* Mg3Al3N5 (space group R3m): r²SCAN least direct gap in r2SCAN, from whose bands the model starts 2.73 eV